| compound | symmetry | system | method | result |
|---|---|---|---|---|
| cubic Mo4ZrHf | F-43m | P = 5 GPa | WC | D(E) averaged from about 0.2 eV below to about 0.2 eV above EF 0.535 states/eV per atom |
| trigonal PbSi2 | P3m1 | - | LDA | D(E) averaged from about 0.2 eV below to about 0.2 eV above EF 0.110 states/eV per atom |
| cubic AlAgLi2 | F-43m | - | GGA-PBEsol | D(E) averaged from about 0.2 eV below to about 0.2 eV above EF 0.319 states/eV per atom; average electron speed at the Fermi level 10.00 10⁵ m/s |
| orthorhombic NiCo2Fe | Cmmm | biaxially strained by -1.5% in the (001) plane, cell otherwise fixed | GGA-PBE | D(E) averaged from about 0.2 eV below to about 0.2 eV above EF 0.948 states/eV per atom; average electron speed at the Fermi level 2.841 10⁵ m/s; DOS spin polarization near EF -66.96 %; largest atomic spin magnetic moment 2.508 μB; strain energy Es 8.064 meV atom⁻¹; average of the two in-plane principal stresses (tension taken as positive) -7.514 GPa |
| monoclinic Ir2TiHfSi4 | Pm | -2% biaxial strain parallel to (001) | GGA-PBEsol | D(E) averaged from about 0.2 eV below to about 0.2 eV above EF 0.557 states/eV per atom; strain energy Es 10.04 meV atom⁻¹; average of the two in-plane principal stresses (tension taken as positive) -5.597 GPa |
| orthorhombic PtCuW2 | Pmm2 | - | GGA-PBEsol | D(E) averaged from about 0.2 eV below to about 0.2 eV above EF 0.524 states/eV per atom; average electron speed at the Fermi level 3.969 10⁵ m/s |
| tetragonal SnPbO2Te | I4mm | - | optB88-vdW | D(E) averaged from about 0.2 eV below to about 0.2 eV above EF 0.311 states/eV per atom |
| hexagonal TlSe | P63/mmc | biaxially strained by +1% in the (0001) plane, cell otherwise fixed | GGA-PBEsol | D(E) averaged from about 0.2 eV below to about 0.2 eV above EF 0.529 states/eV per atom; average electron speed at the Fermi level 5.518 10⁵ m/s |